- PtCu3 in #221: LDA (remark: doubtful) average band velocity magnitude at EF 5.334 10⁵ m/s
- PdNiAuIn in Pmmm: r²SCAN (remark: doubtful) average band velocity magnitude at EF 4.230 10⁵ m/s
- VNb2 in P-3m1: LDA+SOC (remark: doubtful) average band velocity magnitude at EF 2.901 10⁵ m/s
- L12 Pd3Pt, -2% (001) biaxial strain: LDA (remark: doubtful) average band velocity magnitude at EF 2.573 10⁵ m/s
- W2RuAg in Cmmm: HISS (remark: doubtful) average band velocity magnitude at EF 6.594 10⁵ m/s
- Pd2WNb in #47: r²SCAN (remark: doubtful) average band velocity magnitude at EF 4.291 10⁵ m/s
- ω-Ti, uniaxial strain ε = -1.2% along [1-100]: HSE06 average band velocity magnitude at EF 2.210 10⁵ m/s, E_strain 1.507 meV per atom, applied uniaxial stress (σ > 0 for tension) -2.249 GPa
- InMg2 in #139: HSE06 average band velocity magnitude at EF 12.42 10⁵ m/s
- ZnAgCa2 in #123: LDA (remark: doubtful) average band velocity magnitude at EF 5.105 10⁵ m/s
- Ag3Pd in #221: r2SCAN+SOC average band velocity magnitude at EF 9.718 10⁵ m/s
- MoPt in P21/m: HSE06 (remark: doubtful) average band velocity magnitude at EF 5.282 10⁵ m/s
- Zn3Ba in #123: HSE06 (remark: doubtful) average band velocity magnitude at EF 5.530 10⁵ m/s
- LaMg2Sr in #123: vdW-DF3-opt2 (remark: doubtful) average band velocity magnitude at EF 2.708 10⁵ m/s
- L12 PdCu3 in Pm-3m: WC (remark: doubtful) average band velocity magnitude at EF 6.163 10⁵ m/s
- PbInIr2 in #123, keeping the Ir2InGa lattice: GGA-PBEsol (remark: doubtful) average band velocity magnitude at EF 7.618 10⁵ m/s
- L10 FeNi, uniaxial strain ε = -1.5% along [100]: optPBE-vdW (remark: doubtful) average band velocity magnitude at EF 4.418 10⁵ m/s